Calculated properties

According to HSE06 ΔSCF on r²SCAN geometries, $\mathrm{V_{Sn}}$ in rutile tin(IV) oxide (charge -4, atom: O with 2 Sn at 1.92 to 1.95 Å, 2.2 Å from the defect) (remark: such values missed their lab check) has a core-level O 1s binding-energy shift (relative to the perfect crystal) of -2.97 eV.
At the LDA on r²SCAN+rVV10 geometries level, a shorted Al$_{0.67}$Sc$_{0.33}$N thin-film capacitor (wurtzite structure, (0001) orientation) with TiB$_2$(0001) electrodes terminated by boron (8 cation planes thick, ordered alloy with zigzag chains of the rarer cation, AlB2-type TiB2 strained to fit the film, abrupt single-domain model) (remark: not checked against measurements; the electrode is strained by up to 6.8%; an electrode reconstructed) shows an out-of-plane electric field in the film (negative if it opposes the polarization) of 7.3 MV/cm.
According to RPBE at r²SCAN's lattice, Cd on In's site next to O on P's site in zinc-blende InP in F-43m (charge 0, C3v symmetry) (remark: the structure may be metastable in r2SCAN) has a mean distance from O to 3 In neighbours (for the defect's O, 64-site cell, one k-point) of 2.251 Å.
At the r2SCAN level, a self-supporting film (orientation (111), thickness 0.92 nm) of cobalt disilicide (CoSi$_2$) in Fm$\bar{3}$m (9 atomic layers, both faces Si-terminated and cut 0.77 Å above the next Co layer) (remark: not checked against measurements) shows an excess energy over the bulk crystal (0 K) of 0.297 eV/atom and an excess energy per nominal surface area (0 K) of 1.75 J/m².
At the harmonic transition-state theory on optB88-vdW//rev-vdW-DF2 level, BF(ads) → B(ads) + F(ads) on Mo(321) with 23.4 B atoms per nm² preadsorbed (1.11 nm² cell) (remark: the same calculation in rev-vdW-DF2 missed its lab check on clean surfaces' barriers; the layer has a lower arrangement that the search missed) shows a log10 of the forward rate constant in s⁻¹ (200 °C) of 1.3, a log10 of the forward rate constant in s⁻¹ (300 °C) of 3.3 and a log10 of the forward rate constant in s⁻¹ (400 °C) of 4.7.
At the r²SCAN-D4//ωB97X-D3(BJ) level, gaseous HNC (name: hydrogen isocyanide) (remark: this method's mean absolute error is over its lab check's limit) shows a vertical ionization energy of 11.92 eV.
According to PBEsol on r²SCAN geometries, vacancy-mediated migration of Pt in tantalum(IV) carbide (TaC) in Fm$\bar{3}$m (on C's site, paired with a vacancy of C) (remark: not checked against measurements; activation energies built on it missed their lab check) has a migration barrier (in all three dimensions) of 3.35 eV and a top of the highest hop in which the guest moves (above the lowest guest-vacancy pair) of 2.87 eV.
At the r²SCAN+rVV10 level, the etch step (*Ge)2(*GeH)Si(OH) + H2O(g) + H2O(g) → (*Ge)2Si(OH)2 + *GeH2 + H2O(g) (H2O breaking the Si-Ge dimer bond, with a second H2O as the proton's relay) on H-terminated Si$_{0.5}$Ge$_{0.5}$(100)-(2×1) with one H per dimer atom (at the Si that starts bonded to O at 1.66, Ge at 2.39, Ge at 2.39 and Ge at 2.46 Å, whose 2.46 Å bond breaks, 1.22 nm² cell) (remark: one random arrangement of the alloy; so low a frequency is only rough) shows a lower bound on the transition state's imaginary frequency of 123 cm-1.
At the r²SCAN+rVV10 level, the reaction O-H* + SnMe4 → O-SnMe3* + CH4 (first ligand exchange) on a-InGaZnO$_4$ surface with an areal OH density of 6.9 × 10¹⁴ cm⁻² (1.16 nm² cell) (remark: this method missed its lab check on barriers; one patch of a glass that a learned potential made) shows an activation barrier (from the adsorbed state) of 1.11 eV, a transition-state energy (relative to the separated reactants) of 0.39 eV, a reverse barrier (from the adsorbed products) of 1.81 eV and an overall barrier (largest rise from any state to a later one, desorption included) of 1.11 eV.
At the LC-ωPBE + transition-state theory with a kT/h prefactor level, a Si dangling bond (backed by three Si, a centre of the Pb family) near the interface of SiO2 on Si0.75Ge0.25(110) strained to Si (0.7 Å into the Si0.75Ge0.25 from interface 2, total charge 0, reaction: Si• + H2 → Si-H + H) (remark: one path at one site in one model; the released atom ends up bonded, not free; the same calculation in HSE06 missed its lab check) shows a log10 of the zero-point-corrected forward rate per second (at 125 °C) of 1.1, a log10 of the zero-point-corrected forward rate per second (at 400 °C) of 6.2, a log10 of the zero-point-corrected reverse rate per second (at 125 °C) of 8.0 and a log10 of the zero-point-corrected reverse rate per second (at 400 °C) of 10.2.
At the r²SCAN ΔSCF on r²SCAN+rVV10 geometries level, an F atom (in F5Mo; bonded to Mo, and to Ti of the surface; one of 2 alike) of reacted MoF6 (split into F5Mo (on O and Ti) and F (on Ti)) on bare, unpassivated (101) surface of the anatase polymorph of TiO$_2$ (coverage 0.86 per nm²) (remark: not checked against measurements; other products may be lower) shows a core-level F 1s binding-energy shift (relative to F bonded to Mo in gaseous MoF6) of -2.29 eV, an initial-state part of the F 1s shift (relative to F bonded to Mo in gaseous MoF6) of -1.08 eV and a final-state (screening) part of the F 1s shift (relative to F bonded to Mo in gaseous MoF6) of -1.21 eV.
At the HSE06 level, ScPd in Pm$\bar{3}$m (r2SCAN structure) shows a ballistic conductance per area (across the (001) plane) of 0.844 ×10¹⁵ S/m², a ballistic conductance per area (across the (110) plane) of 0.965 ×10¹⁵ S/m² and a ballistic conductance per area (across the (111) plane) of 1.02 ×10¹⁵ S/m².
According to HSE06 + Boltzmann transport with a constant mean free path, Li$_2$Pd in P6/mmm (r2SCAN structure) (remark: the same calculation in r2SCAN missed its lab check; the lattice has imaginary phonons at 295 K in one or more functionals; so anisotropic that a polycrystal's value can lie far from the mean) has an apparent carrier density from the size of the mean Hall coefficient at 295 K of 2.97 ×10²² cm⁻³ and a Hall mobility at 295 K per nm of mean free path of 1.66 cm²/(V s).
At the r²SCAN with HSE06 band edges level, $\mathrm{Ir_{Ga}}$ in zinc blende gallium monoarsenide (remark: spin-orbit coupling matters here, and is left out; less sure for a partly filled d or f shell) shows a transition level above valence band (+1/0) of 0.55 eV, a transition level below conduction band (+1/0) of 0.81 eV, a transition level above valence band (0/-1) of 0.99 eV and a transition level below conduction band (0/-1) of 0.37 eV.
According to r2SCAN, 3C-SiC (F-43m) with Sb on 3.12% of the C sites (1.5×10²¹ cm⁻³) (periodic array of neutral dopants, at the undoped r2SCAN lattice, no spin-orbit coupling) (remark: not checked against measurements) has a shift on doping of the lowest level into which the conduction band edge splits of -0.517 eV, a spectral weight of the lowest level into which the conduction band edge splits of 31 %, a shift on doping of the second-lowest level into which the conduction band edge splits of 0.073 eV and a spectral weight of the second-lowest level into which the conduction band edge splits of 66 %.
According to one-shot HSE06 on r²SCAN+rVV10 orbitals and geometries, a free-standing (100) film of 6 cation layers cut from β (C2/m) Ga2O3 (indexed on a 12.2 × 3.0 × 5.8 Å cell, in-plane lattice relaxed, with areas as cut, bare) (remark: not checked against measurements) has a surface energy (mean of both faces) of 0.51 J/m2 and an energy relative to the bulk β (C2/m) phase of 93.8 meV per cation.
According to r²SCAN+rVV10, Y-doped layered hexagonal AlN (16.7% of cation sites, layers held flat) (clamped to the wurtzite phase's (0001) plane at +2% biaxial strain, one quasi-random Al40Y8N48 cell) has an effective coordination number of Al of 3.7, a mean bond length of Al of 1.885 Å, an effective coordination number of Y of 4.6, a mean bond length of Y of 2.188 Å, an effective coordination number of N of 3.5 and a mean bond length of N of 1.904 Å.
According to RPBE//r²SCAN+rVV10, the reaction H* + H* → H2(g) (recombinative desorption; both atoms leave one Ge atom) with both atoms from the first of two neighbouring top atoms that aren't dimerised (GeH-H and GeH-H) on H-covered Ge(001)-2×1, strained by −3.0% in its plane (2.41 nm² cell) (remark: not checked against measurements) has a reaction energy (to the separated products) of 0.35 eV and a reaction energy (to the adsorbed products, before desorption) of 0.82 eV.
At the r²SCAN ΔSCF on r²SCAN+rVV10 geometries level, a C atom (bonded to 3 H and C) of gaseous (1,5-cyclooctadiene)(ethylcyclopentadienyl)iridium (Ir(EtCp)(cod)) (isolated molecule) (remark: its lab check passed, but lacked some of these elements) shows a core-level C 1s binding energy (from the vacuum level, calibrated to one measured line) of 290.36 eV, a core-level C 1s binding-energy shift (relative to C bonded to 4 H in gaseous CH4) of -0.48 eV, an initial-state part of the C 1s shift (relative to C bonded to 4 H in gaseous CH4) of 0.34 eV and a final-state (screening) part of the C 1s shift (relative to C bonded to 4 H in gaseous CH4) of -0.82 eV.
According to r2SCAN, the $\mathrm{Zr_{Si}}$-$\mathrm{H_{i}}$ associate in α-quartz silicon(IV) oxide in P3$_2$21 (charge -1, C1 symmetry, local vibrational mode: the 4th highest of 4, mostly of atoms other than the defect's H, in a phonon gap) (remark: its lab check passed, but had no case like this; may lie within the host's longitudinal optical band) has a harmonic wavenumber of 905 cm-1.
At the transition-state theory on PBE0-D3(BJ) with Lindemann falloff level, the gas-phase reaction AlH2(EtCp) → AlH + EtCpH (EtCpH: 1-ethylcyclopentadiene) (remark: the same calculation in ωB97M-V missed its lab check on main-group rates; the saddle lies below the separated products; a bond opens before this saddle, over an unknown barrier) shows a log10 of an upper bound on the rate constant in s⁻¹ (300 °C, in 100 Pa of N2) of -5.0.
At the transition-state theory on RPBE with PBEsol's prefactor level, a single Ru adatom at an Zn-decorated B step of Ru(0001) (triangular microfacet, Zn in every third edge site) (remark: the same calculation in r2SCAN+rVV10 missed its lab check on barriers; functionals disagree on its spin; the added element's arrangement is assumed) shows a rate per path of descending the step by a hop (25 °C) of 15 s⁻¹, a rate per path of descending the step by a hop (100 °C) of 2800 s⁻¹, a rate per path of descending the step by a hop (250 °C) of 1.1e+06 s⁻¹ and a rate per path of descending the step by a hop (400 °C) of 2.9e+07 s⁻¹.
According to HSE06, monoclinic (P21/c) HfO2 with Ce on 3.12% of the cation sites (stress-free, one quasi-random Hf31CeO64 cell) (remark: not checked against measurements) has a shortest edge of the pseudocubic cell of 5.142 Å, a middle edge of the pseudocubic cell of 5.183 Å and a longest edge of the pseudocubic cell of 5.316 Å.
According to r2SCAN, an In atom (bonded to 5 O; 2.68 Å from the defect) at interstitial H (charge -1; as a hydroxyl; nearest metals Zn at 2.5 Å, In at 2.6 Å, In at 2.7 Å, Zn at 2.8 Å and In at 2.8 Å) in amorphous In-Zn oxide (In:Zn = 1:1) (remark: not checked against measurements; a learned potential made the glass; it may ionize in a larger cell; metals trap two of the electrons, and in HSE06 such forms are almost never as stable as charge +1; includes a lasting rearrangement of the glass; without the cell's charged background, about 0.2 eV higher per unit of positive charge; with the core hole its sign may differ) has an initial-state In 1s binding-energy shift (relative to its element's mean in the defect-free film) of 0.46 eV and an initial-state In 1s binding-energy shift (relative to the same atom without the defect) of -0.20 eV.
At the PBEsol at r²SCAN's lattice level, a vacancy of Si next to interstitial H in 4H-SiC in P63mc (4H polytype, charge -3, Cs symmetry, local vibrational mode: the highest of 3 found about its light atoms, mainly a stretch of C-H) (remark: further local modes may be missing) shows a harmonic wavenumber of 2789 cm-1.
At the scalar-relativistic LDA level, an isolated Ne⁰–Zr⁰ atom pair (lowest electronic state found, head-on collision, by centre-of-mass energy) (remark: not checked against measurements) shows a distance of closest approach (at 1 eV) of 1.913 Å, a distance of closest approach (at 3 eV) of 1.690 Å, a distance of closest approach (at 10 eV) of 1.431 Å, a distance of closest approach (at 30 eV) of 1.182 Å, a distance of closest approach (at 100 eV) of 0.899 Å and a distance of closest approach (at 300 eV) of 0.679 Å.
At the HSE06-D3(BJ)//r²SCAN+rVV10 level, the reaction AlCl3* + NH3(g) → AlCl3(NH3)* at a top Al atom (originally bonded to 3 O) on a-Al$_2$O$_3$ surface, no adsorbates (1.11 nm² cell) (remark: not checked against measurements; a state may be metastable; one patch of a glass that a learned potential made) shows a reaction energy of the ligand's uptake of -1.19 eV.
At the r²SCAN+rVV10 level, a C atom (bonded to 2 H, N and C) of intact adsorbed HNEtMe on bare Si(100), with buckled dimers (p(2×2)) (coverage 0.85 per nm²) shows a bond length C-H of 1.09 Å, a bond length C-N of 1.50 Å, a bond length C-C of 1.51 Å and a height above the adsorbate-free surface's top heavy atom of 1.4 Å.
At the ωB97X-D3(BJ) level, gaseous IrCp(CO)(OH2)⁺ (doublet, cation of: aqua(carbonyl)(cyclopentadienyl)iridium) shows a zero-point energy of 3.236 eV.
According to optB88-vdW//rev-vdW-DF2, the decomposition TiBr$_4$* → TiBr$_3$* + Br* over Al-terminated γ-TiAl(110) (remark: this method puts whole depositions too far uphill) has a reaction energy (each species adsorbed separately) of 0.27 eV.
According to PBEsol on r²SCAN geometries, one impact of a neutral 25 eV H atom on bare W(110) (incident along the normal, aimed at a point 0.1 Å from the highest W atom, on a line that passes 0.10 Å from W at the top and 1.48 Å from W 2.1 Å below the top, slab at 0 K, at the moment of the greatest force on the projectile) (remark: not checked against measurements; one trajectory, not a mean; leaves out the loss to the electrons, which may be larger) has a potential energy (relative to the slab at rest and the projectile far away) of 24.66 eV.
According to LAK, half-Heusler MgNiSb (r2SCAN structure) has a ballistic conductance per area (across the (001) plane) of 0.704 ×10¹⁵ S/m², a ballistic conductance per area (across the (110) plane) of 0.694 ×10¹⁵ S/m² and a ballistic conductance per area (across the (111) plane) of 0.737 ×10¹⁵ S/m².